Calculated properties

Formula	Symmetry	Case	Functional	Remark	Result	observed
HfCoAl2	Cmcm, orthorhombic	-	Meep, on r2SCAN	-	WGP extinction ratio at 365 nm 27.0 dB; optical transmission through the wire-grid polarizer (WGP) at 365 nm 65 %	-
Ta4Nb2C5	C2/m, monoclinic	-	DFT-r2SCAN	-	lowest principal value of ρ_e-ph at 300 K from the r2SCAN functional 29.39 μΩ-cm; resistivity anisotropy ρ_max/ρ_min (r2SCAN) 1.50; r2SCAN electron-phonon resistivity at 77 K in the Ziman approximation 3.92 μΩ-cm; temperature coefficient of resistivity (TCR) due to electron-phonon scattering at 300 K, calculated with r2SCAN 0.434 % per K; τ_Drude (300 K, r2SCAN) 9.7 fs; ħω_p (r²SCAN) 3.84 eV	-
BaMnF4	Cmc21	-	r2SCAN+U	-	mass density 4.66 g/cc; formation energy with respect to competing phases -5 meV per atom	density = 4.59 g/cm³
chalcopyrite LiGaTe2	-	-	AMSET without the carriers' screening of phonons (r2SCAN's bands fitted to HSE06's, with spin-orbit coupling)	-	relative contribution of polar optical phonons to electron scattering in the pure crystal at 600 K 88 %; ratio of the maximum n-type power factor along the best axis to the worst-axis power factor at the same carrier concentration (AMSET, 600 K) 1.8; maximum n-type power factor along the best axis at 600 K (AMSET) 16.5 μW/(cm K²); electrical conductivity σ calculated with AMSET for 10¹⁹ cm⁻³ electron doping at 600 K 15 S/cm; electron mobility at n = 10¹⁹ cm⁻³ and 600 K (AMSET) 9 cm2/V·s	-
ZnSnSbAs (010)	Cc, monoclinic	-	r2SCAN+rVV10	-	surface energy σ 0.70 J/m2	-
Cu2BeGeTe4	I-4, tetragonal	-	DFT-r2SCAN	-	mass density 5.82 g/cc; formation energy with respect to competing phases 9 meV per atom; energy of cohesion 3.27 eV per atom	-
FeSi-type RuSi	P213	-	PBEsol, with HSE06's band energies	-	acoustic-mode share of the resistance to electron transport, to the nearest 5 percent 30 %; electron momentum relaxation time 11 fs; electron mobility along the highest-mobility axis (full matrix elements) 9 cm2/V·s; magnitude of the thermoelectric power α for electron doping of 10¹⁸ cm⁻³ within that model 760 μV K⁻¹; electron density-of-states effective mass (HSE06) 15.29 m₀; μ(m*_DOS/m_0)^(3/2) for electrons 550 cm2/V·s	-
Y2AlTe	Cmcm, orthorhombic	-	DFT-HSE06	-	calculated VBM–CBM gap 0.00 eV	-
K2Mg3S4	P2/c, monoclinic	-	Kwant, on bands from HSE06 with spin-orbit coupling	or less, for an indirect gap, without phonons	forward peak current density of the tunnel junction -6 log₁₀ of A/cm²; J_tunnel at 0.3 V reverse bias -6 log₁₀ of A/cm²	-
LaCrSe3	Pnma	(101) surface	r2SCAN+rVV10	-	VBM depth below vacuum 5.31 eV	-
CoPbGe	F-43m, cubic	-	DFT-r2SCAN	-	largest atom-resolved magnetic moment 0.80 μB; μ_0M 0.00 T; magnitude of the spin polarization at the Fermi level 0.00 %; energy gain of the FM state over the most stable alternative spin configuration -7 meV per magnetic atom	-
Na3Cu2FeO6	C2/m	(100) surface	r2SCAN+U	-	surface energy σ 0.71 J/m2	-
huntite-type NdGa3(BO3)4	-	-	DFT-r2SCAN	-	κ-weighted median phonon MFP (r2SCAN, BTE, 300 K) 11.2 nm; relative weight of four-phonon processes in the scattering of heat-conducting phonons at 300 K (r2SCAN Boltzmann transport) 21.0 %	-
ordered Mg0.75Hg0.25S	P-43m, cubic	-	r2SCAN+rVV10	-	largest principal value of the r2SCAN BTE lattice thermal conductivity tensor at 300 K 5.15 W/mK	-
ZnAlON	Pca21	-	TASK	-	calculated difference between the minimum direct gap and the fundamental gap with the TASK functional 0.00 eV	-
Sc2SBr2	P3m1	(0001) surface	r2SCAN+rVV10	-	surface energy σ 0.30 J/m2	-
Mg2Cd2TeSe3	C2, monoclinic	-	HSEsol	-	calculated smallest valence-to-conduction band separation at the same k-point 2.29 eV; calculated band gap including spin-orbit coupling 2.12 eV; mass density 4.67 g/cc; formation energy with respect to competing phases 51 meV per atom	-
chalcopyrite CuAlS2	-	-	strained cells' levels (r2SCAN, without spin-orbit coupling)	-	valence-band deformation potential 0.4 eV	-
Cu5Sn2Te7	C2, monoclinic	-	DFT-r2SCAN	-	mass density 6.13 g/cc; formation energy with respect to competing phases -20 meV per atom; energy of cohesion 3.17 eV per atom; total DOS at the Fermi energy 0.29 per eV per atom	-
CaCu2V2O8	P-1, triclinic	-	r2SCAN+U	-	calculated smallest valence-to-conduction band separation at the same k-point 2.15 eV	-
ordered Hf0.5Ti0.5N	P63/mmc, hexagonal	temperature: 300, grain: 20	Boltzmann equation in the hybrid HSE06	-	mean ratio of phonon linewidth to phonon frequency at 300 K from the Boltzmann equation with HSE06 force constants 0.64 %; proportion of lattice thermal conductivity due to interband phonon tunnelling at 300 K (Boltzmann transport, HSE06) 0.33 %	-
Mg3ZnTe4	I-42m	-	MPB, on r2SCAN with the gap of HSE06	-	minimum waveguide pitch (two guides, λ = 1550 nm) 1765 nm	-
Hf4GaC3	P63/mmc, hexagonal	-	DFT-r2SCAN	-	shear modulus G 143.9 GPa; elastic modulus 342 GPa	-
ordered CdTe0.8S0.2	P3m1, trigonal	-	r2SCAN+rVV10	-	V/N 32.6 Å³ per atom	-